First-principles data

When a Si atom (bonded to 2 O at 1.64 Å, 1 N at 1.68 Å and 1 Si at 2.29 Å; bonded to the added N; 0.6 Å into the Si from the interface) at a regular Si-Si bond with added NH (charge 0; 1.2 Å into the Si from the interface) in a stack of (001)Si/SiO2 structure (model no. 3) is calculated with HSE06 ΔSCF (remark: atoms' shifts narrowly missed their lab check; one small model of the interface; the frozen core made Si's shifts 12% too large in test molecules), the Si 2p chemical shift relative to the same atom in the absence of the defect is 0.31 eV. We ran PBEsol ΔSCF on HSE06 geometries on a Si atom (bonded to 1 N at 1.76 Å, 1 O at 1.79 Å and 2 C at 1.80 to 1.82 Å; bonded to the added N; 0.9 Å into the 4H-SiC from the interface) at N on C's site with added H (charge +2; 0.5 Å into the 4H-SiC from the interface) in a stack of 4H-SiC(11-20)/SiO2 interface structure (remark: atoms' shifts narrowly missed their lab check; one small model of the interface; the frozen core made Si's shifts 12% too large in test molecules) and found that its ΔEB(Si 2p) relative to the mean EB inside the 4H-SiC without the defect is 2.49 eV, its initial-state contribution to the Si 2p core-level shift relative to the mean line position inside defect-free 4H-SiC is 2.19 eV and its core-hole relaxation contribution to the Si 2p chemical shift vs. the defect-free 4H-SiC interior average is 0.30 eV. We ran r2SCAN ΔSCF on HSE06 geometries on a Si atom (bonded to 3 O at 1.62 to 1.63 Å and 1 Si at 2.60 Å; 1.3 Å from the defect's centre; 3.5 Å into the amorphous SiO2 from the interface) at an O vacancy (charge 0; 3.4 Å into the amorphous SiO2 from the interface) in a stack of monoclinic HfO2(001)/amorphous SiO2 stack (remark: atoms' shifts narrowly missed their lab check; one small model of the interface; the frozen core made Si's shifts 12% too large in test molecules) and found that its Si 2p chemical shift relative to the same atom in the absence of the defect is -0.67 eV.